First-principles data

1. Mg4Sc5Ni [P4/mmm], Cd substituting for Mg (site 1 of 2), 25% Cd: HSE06 (remark: doubtful: a missing or small moment may come from starting with too little spin, or none) net spin moment of the cell 0.066 μB, largest spin moment on one atom 0.016 μB
2. La3Ag3Zn8 intermetallic [#12], neutral vacancy on the Ag sublattice (VAg) (next to 4 Ag and 4 Zn), supercell of 28 atoms: HSE06 density of states within about 0.4 eV of the Fermi level 0.484 states/eV per atom
3. CdCl2 (cadmium chloride) [#166], nanosheet, 1L: rev-vdW-DF2 (remark: doubtful) hole mass (harmonic mean over directions) 1.085 m_e
4. AgRh3Pt5 intermetallic [#42]: PET-OMAD-S (machine-learned potential) shear modulus (Hill average) 91.86 GPa, Young's modulus (Hill average) 245.3 GPa, highest zone-centre vibration of the computed cell 203.4 cm⁻¹, energy of mixing from Rh4Pt5 and Ag4Pt5 in the I4/mmm structure 51.52 meV/atom, Poisson's ratio (Hill average) 0.335, longitudinal speed of sound in a polycrystal 4.592 km/s
5. Mg2Ir2Si (magnesium iridium silicide) [#127], (100) slab, thickness t = 9.1 Å: r2SCAN work function 3.99 eV
6. TaCu2Al intermetallic [#123], neutral vacancy on the Al sublattice (VAl), vs. pure elements, 32 atoms/cell: HSE06 (remark: doubtful: it includes the strain energy of another functional's geometry) formation energy 1.99 eV
7. V4C2PS [#187], neutral antisite S on the C sublattice (S_C), supercell of 32 atoms: LAK density of states within about 0.4 eV of the Fermi level 0.601 states/eV per atom
8. (110) L21 NbCo2Al surface, thickness t = 8.3 Å: HSE12s density of states within about 0.2 eV of the Fermi level 0.374 states/eV per atom, spin polarisation near the Fermi level 30.19 %, largest spin moment on one atom 1.801 μB
9. PbSn2Te3 (lead tin telluride) [#71], (010) slab, thickness t = 9.5 Å: PET-OMat-S (machine-learned potential) surface energy 0.17 J/m2
10. delafossite CuInO2 [#166], O-site Br (BrO), 1 in every 14 substituted: r2SCAN substitution energy 4.01 eV
11. Cu2FeAlO4 (copper iron aluminum oxide) [#164], (10-10) slab, thickness t = 9.8 Å: r2SCAN+rVV10 ionization potential 4.99 eV
12. Sn2NiF6 (tin nickel fluoride) [#147]: rVV10 electron effective mass 2.62 m_e